Calculated properties

Within DFT-PBEsol, neutral molybdenum on the niobium site (MoNb) in orthorhombic Al₁₂MoNb₂Ta in Pmmm (32-atom cell) is found to have an average DOS within approximately ±0.4 eV of the Fermi level of 0.343 states/eV per atom.